{"formula": "monoclinic Ga2O3", "case": "Bi dopant on a Ga site (Bi(Ga)), charge-state-specific ground-state geometry", "xc": "DD-r2SCAN", "remark": "not checked against measurements", "charge-state transition level (+1/0) referenced to the VBM [eV]": 2.86, "linear pressure coefficient of ε(+1/0) − E_VBM [meV/GPa]": 21, "pressure dependence of the (+1/0) level depth below EC, d(EC − ET)/dP [meV/GPa]": 23}
{"formula": "tetragonal BaTiO3", "sg": "P4mm, tetragonal", "case": "Mg dopant on a Ti site (Mg(Ti))", "xc": "r2SCAN with HSE06 band edges + a polaron self-interaction correction", "remark": "the perfect host is probably unstable at 0 K; a charge may not be stable; the host's gap is unsure; the carriers probably lie mostly on the host's atoms", "charge-state transition level (−1/−2) referenced to the VBM [eV]": 0.45, "charge-state transition level (−1/−2) under the CBM [eV]": 2.85}
{"formula": "4H-SiC", "sg": "P63mc", "case": "N on C's site next to interstitial H, on the quasi-cubic site of C, net spin 0 μB at charge +2 and 1 μB at charge +1", "xc": "DFT (r2SCAN)", "remark": "it has rearranged away from the named sites; one charge is never the lowest (negative U); the pair isn't bound at some charges; this method missed its lab check", "charge-state transition level (+2/+1) referenced to the VBM [eV]": 1.48, "charge-state transition level (+2/+1) under the CBM [eV]": 1.13}
{"formula": "c-Si", "case": "As-vacancy complex (As(Si)–V(Si)), spin-polarized, total moment 0 μB at charge state +1 and 1 μB at charge state 0", "xc": "HISS", "remark": "this method missed its lab check", "charge-state transition level (+1/0) referenced to the VBM [eV]": 0.31, "charge-state transition level (+1/0) under the CBM [eV]": 1.11}
{"formula": "monoclinic ZrO2", "case": "Hg dopant on a Zr site (Hg(Zr)), spin-polarized, total moment 0 μB at charge state +2 and 1 μB at charge state +1", "xc": "HISS", "remark": "the host itself traps this carrier about as well; this method missed its lab check", "charge-state transition level (+2/+1) referenced to the VBM [eV]": 0.98, "charge-state transition level (+2/+1) under the CBM [eV]": 5.15}
{"formula": "zinc-blende InAs", "case": "S dopant on an As site (S(As))", "xc": "HSE06 + a hydrogenic model with r2SCAN's band mass", "remark": "spin-orbit coupling matters here, and is left out; this method missed its lab check", "charge-state transition level (+1/0) referenced to the VBM [eV]": 0.43, "charge-state transition level (+1/0) under the CBM [eV]": 0.00}
{"formula": "monoclinic HfO2", "case": "Mn interstitial defect (Mn(i))", "xc": "r2SCAN with HSE06 band edges", "remark": "a lower state may be missing; less sure for a partly filled d or f shell; a charge may not be stable; the host's gap may be too narrow", "charge-state transition level (+1/0) referenced to the VBM [eV]": 4.67, "charge-state transition level (+1/0) under the CBM [eV]": 1.01, "charge-state transition level (0/−1) referenced to the VBM [eV]": 4.69, "charge-state transition level (0/−1) under the CBM [eV]": 0.99}
{"formula": "GeSi3", "sg": "P-4m2, tetragonal", "case": "Cd dopant on a Si site (Cd(Si)), ordered alloy, 2g site coordinated by 2 Si and 2 Ge, mean distance 2.38 Å", "xc": "DD-RSH-CAM", "remark": "a charge may not be stable; may be too deep; this method missed its lab check", "charge-state transition level (−1/−2) referenced to the VBM [eV]": 0.76, "charge-state transition level (−1/−2) under the CBM [eV]": 0.13}
{"formula": "Sn on S's site in free-standing monolayer 2H-MoS2", "xc": "rev-vdW-DF2", "remark": "such values missed their lab check", "charge-state transition level (+2/+1) referenced to the VBM [eV]": -0.68, "charge-state transition level (+2/+1) under the CBM [eV]": 2.41, "CTL (+2/+1) w.r.t. vacuum [eV]": -6.84, "charge-state transition level (+1/0) referenced to the VBM [eV]": 0.22, "charge-state transition level (+1/0) under the CBM [eV]": 1.50, "CTL (+1/0) w.r.t. vacuum [eV]": -5.94}
{"formula": "ZB InP", "case": "Ba dopant on an In site (Ba(In))", "xc": "G0W0@r2SCAN + r2SCAN+rVV10 relaxation energies", "remark": "not converged with the cell's size; not checked against measurements", "charge-state transition level (+1/0) referenced to the VBM [eV]": 0.54, "charge-state transition level (0/−1) referenced to the VBM [eV]": 0.71}
{"formula": "La interstitial in a-AlN", "case": "average of the lowest-energy sites of the cells", "xc": "PBEsol on r2SCAN geometries", "remark": "not checked against measurements; a learned potential made the glass", "charge-state transition level (+3/+1) referenced to the VBM [eV]": 0.93}
{"formula": "Se_i within the layer of freestanding monolayer WSe2 (2H phase) under a biaxial compressive strain of 2%", "xc": "hybrid DFT (HSE06)", "remark": "the same atoms are lower as another defect; such values missed their lab check", "charge-state transition level (0/−1) referenced to the VBM [eV]": 2.00, "charge-state transition level (0/−1) under the CBM [eV]": 0.15, "CTL (0/-1) w.r.t. vacuum [eV]": -3.41, "charge-state transition level (−1/−2) referenced to the VBM [eV]": 2.41, "charge-state transition level (−1/−2) under the CBM [eV]": -0.26, "CTL (-1/-2) w.r.t. vacuum [eV]": -2.99}
{"formula": "greenockite (CdS)", "case": "Si interstitial defect (Si(i))", "xc": "r2SCAN+rVV10 with HSE06 band edges", "remark": "a lower state may be missing; the guest may have taken a host atom's site; an unsure finite-size correction", "charge-state transition level (+4/+2) referenced to the VBM [eV]": 0.88, "charge-state transition level (+4/+2) under the CBM [eV]": 1.35}
{"formula": "wurtzite ZnO", "case": "N dopant on an O site (N(O)), spin-polarized, total moment 2 μB at charge state +3 and 1 μB at charge state +2", "xc": "HISS", "remark": "one charge is never the lowest (negative U); this method missed its lab check", "charge-state transition level (+3/+2) referenced to the VBM [eV]": 1.32, "charge-state transition level (+3/+2) under the CBM [eV]": 2.14}
{"formula": "h-BN", "sg": "P6_3/mmc, hexagonal", "case": "Ba dopant on a B site (Ba(B))", "xc": "hybrid DFT (HSE06)", "remark": "the host's gap may be too narrow; not checked against measurements", "charge-state transition level (0/−1) referenced to the VBM [eV]": 2.10, "charge-state transition level (0/−1) under the CBM [eV]": 3.42}
{"formula": "beta-Si3N4", "sg": "P6_3/m, hexagonal", "case": "missing Si atom (V(Si)), spin-polarized, total moment 2 μB at charge state 0 and 1 μB at charge state -1", "xc": "DD-r2SCAN", "charge-state transition level (0/−1) referenced to the VBM [eV]": 1.83, "charge-state transition level (0/−1) under the CBM [eV]": 5.12}